[r2SCAN meta-GGA] monoclinic AuGe3Pt (space group C2/m): Fermi-level DOS including spin-orbit effects = 0.36 per eV per atom
[r2SCAN meta-GGA] tetragonal Ca2Cu6Sb5 (space group I4/mmm): Fermi-level DOS including spin-orbit effects = 0.21 per eV per atom